{"formula": "O interstitial in an amorphous In-Ga mixed oxide (In:Ga = 1:5 by moles of metal)", "xc": "DD-PBE0", "remark": "a learned potential made the glass; not checked against measurements, and a related check on crystals missed", "standard deviation over sites of the Fermi level at which charge states 0 and -2 have equal formation energy [eV]": 0.19}